DFT results

hexagonal gallium nitride, Ge dopant on a Ga site complexed with a Mn dopant on a Ga site (GeGa–MnGa), charge 0, spin 5/2, about C1 symmetry, nucleus: Ga with 4 N at 1.90 to 1.96 Å, 3.18 Å from the atom with the most spin by PBEsol on HSE06 geometries (remark: the isotropic part lacks core polarization) → isotropic ⁶⁹Ga hyperfine coupling a 12.4 MHz, axial ⁶⁹Ga hyperfine coupling b (A∥ = a + 2b) 0.62 MHz